Computed values

beta-Ga2O3 in C2/m, C on O's site next to Fe on Ga's site, charge +3, spin 2, on the Ga site with 6 O at a mean 2.00 Å and the O site with 3 Ga at a mean 1.87 Å, about Cs symmetry, nucleus: C with 3 O at 1.29 Å and 1 Fe at 2.49 Å, part of the defect, 2.49 Å from the atom with the most spin by PBEsol on HSE06 geometries => isotropic ¹³C hyperfine coupling constant -0.87 MHz, axial component b of the carbon-13 hyperfine tensor (A∥ = a + 2b) 0.76 MHz, site spin magnetisation (Voronoi-cell integration) -0.002 electrons
reactant complex of the gas-phase ligand exchange Ru(acac)2(CO)2 + Al(CH3)3 → Ru(acac)(CH3)(CO)2 + Al(acac)(CH3)2, singlet; acac: acetylacetonate by ωB97X-D3(BJ) => separation of the aluminum and oxygen atoms between which the reaction forms a bond 2.01 Å, Al-O Mayer bond order (bond formed by the reaction) 0.38
amorphous Si2N2O with 1.7 NH2, 3.4 OH and 3.4 NH per nm², surface Si atom (bonded to O and 3 N, and to O of the adsorbate; 2.0 Å below the adsorbate-free surface's top heavy atom) beside intact adsorbed butanal, coverage 0.85 per nm² by HSE06 ΔSCF on r²SCAN+rVV10 geometries (remark: its lab check passed, but had no case like this; one small patch, and a learned potential made the glass; the surface is metastable, as it has a lower form) => EB(Si 2p3/2) (adsorbate-free surface E_vac = 0, calibrated to one experimental line) 107.36 eV, Si 2p3/2 core-level shift with respect to the substrate line 0.66 eV
otherwise clean Ge(001)-2×1, reaction F* + H* → HF(g) (recombinative desorption) at the two atoms of one dimer (Ge-F and Sn-H), 2.56 nm² cell by r²SCAN+rVV10 => d(F–H) at the TS (bond formed) 1.32 Å, TS bond length of the Sn–H bond that is cleaved 1.93 Å, TS bond length of the Ge–F bond that is cleaved 1.97 Å, lower bound on ν‡ (imaginary mode, absolute value) 1112 cm⁻¹
single ZrS2 sheet on a polar monolayer Al2Se3 substrate of the α-In2Se3 structure type, 1×1 ZrS2 on the tetrahedral side of a 1×1 polar layer strained to match, P toward ZrS2 by optB86b-vdW (remark: not checked against measurements; rough, as the gap is nearly or fully closed) => out-of-plane electrostatic potential difference Δφ, vacuum above minus below 0.860 V
indium gallium oxide (amorphous, 2 In per 1 Ga), O atom (bonded to 3 In at 2.05 to 2.11 Å), quenched structure 3, no defects by LAK on r²SCAN geometries (remark: such values missed their lab check; a learned potential made the glass) => electric quadrupole coupling constant C_Q of the O-17 nucleus 4.46 MHz
the reaction Al(CH3)2* + ZrBr4* → Al(CH3)2Br* + ZrBr3* on Al-terminated D023-ZrAl3(110) by RPBE//rev-vdW-DF2 => E_act vs. separately adsorbed reactants 0.73 eV
clean rutile SnO2(110) surface, top Sn atom (originally bonded to 5 O) carrying 4 CF3COO (the surface has 4 H on its O atoms), simulation cell with a 1.29 nm² cross-section parallel to the surface by r²SCAN+rVV10 (remark: a state may be metastable; crowded by its periodic images; sensitive to the slab's thickness) => QTAIM charge of the Sn atom 2.63 e, summed ligand Bader charge -2.84 e, Δz(Sn), outward positive 2.05 Å, shortest bond length between the Sn atom and the surface 2.16 Å, number of bonds still linking the Sn atom to the surface 3
wurtzite AlN(0001) capacitor with short-circuited Pt(111) electrodes, 8 cation planes thick, fcc Pt strained to fit the film, abrupt single-domain model, with 1 N added for each outermost cation at its top interface, polarized away from the top interface by LDA on r²SCAN+rVV10 geometries (remark: not checked against measurements; an electrode reconstructed) => out-of-plane electric field in the film (negative when opposite to the polarization) -2.8 MV/cm
diamond cubic Si in Fd-3m, Be on Si's site, charge -1, spin 1/2, about Cs symmetry, nucleus: Si with 4 Si at 2.36 to 2.37 Å, 3.91 Å from the atom with the most spin, mean of 2 alike by DD-PBE0 on HSE06 geometries (remark: probably depends on the cell's size) => site spin magnetisation (Voronoi-cell integration) 0.024 electrons
hydroxylated α-cristobalite SiO2(101) (single silanols, 4.9 OH/nm²), band of the antisymmetric deformation of CH3 bonded to Si (4 modes per cell) at the reacting site after the step O-H* + SiMe3(OEt) → O-SiMe2(OEt)* + CH4, cell covering 1.6 square nanometres by DFT-PBEsol (remark: not checked against measurements; the product may have lower forms) => per-cell infrared absorption intensity for light polarized normal to the surface 6.7 km/mol
loss of one H atom from adsorbed CH3CH2OH to the Ru(0001) surface, leaving CH3CHOH* and H*, at a PF3 precoverage of 2.9 per nm², 1.02 nm² of surface per periodic cell by rev-vdW-DF2 => C-H separation at the saddle point for the dissociating bond 1.54 Å, imaginary frequency of the transition state (magnitude, rigid slab) 956 cm⁻¹, q_Bader(ads) at the TS -0.04 e, ΔZPE‡ (forward) -0.17 eV
N_O with added H near the a-SiO2/a-InGaZnO4 interface, within non-crystalline InGaZnO4, 6.5 Å from interface no. 1 by HISS (remark: one site in one model; the glass itself may hold the carrier; the passivant doesn't stay bonded at the defect; includes a wider rearrangement of the stack; an unsure charge correction; the same calculation in HSE06 missed its lab check) => (+5/0) charge transition level above the VBM of amorphous InGaZnO4 2.77 eV
non-crystalline In–Ga–Zn oxide with [In]:[Ga]:[Zn] = 1:1:2, In atom (bonded to 5 O; 2.26 Å from the defect) at an O vacancy (charge +2; the missing O was bonded to 2 In and 2 Zn; nearest metals Zn at 1.8 Å, In at 2.3 Å, In at 2.3 Å, Zn at 2.8 Å and Ga at 3.3 Å) by HSE06 on r²SCAN geometries (remark: such values missed their lab check, which had only other elements; a learned potential made the glass) => C_Q(¹¹⁵In) 260 MHz
aqueous species TiO(C3H3O4)(H2O)3⁺, distorted octahedral, singlet, ligand bound by 2 carboxyl O, protonated at carboxyl O; ligand, in any protonation state: malonate by B3LYP-D4/C-PCM with no outer waters => shortest distance from Ti to a coordinated carboxyl O atom 1.947 Å, max r(Ti–O) for bound carboxyl O 2.365 Å, Ti–O(oxo) bond distance 1.627 Å, length of the shortest Ti–OH₂ bond 2.095 Å, length of the longest titanium–water bond 2.107 Å
non-crystalline In–Ga–Zn oxide with [In]:[Ga]:[Zn] = 4:2:3, O atom (neighbours Zn at 1.87 Å (which has 4 O), In at 2.04 Å (5 O), In at 2.12 Å (5 O)), quenched sample no. 6, free of defects, convolved with a 1 eV broadening function, energies calibrated on the observed peak of ZnO by r²SCAN with half a core hole (remark: such values missed their lab check; a learned potential made the glass) => oxygen K-edge XAS onset (0.25 Mb cross-section threshold) 531.21 eV, intensity-weighted mean energy of the O K-edge absorption (528–548 eV) 538.91 eV, O K-edge XAS peak position (1st of 3 peaks) 535.0 eV, O K-edge photoabsorption peak location (no. 2 of 3) 537.6 eV, position of the 3rd of 3 oxygen K-edge X-ray absorption peaks 545.0 eV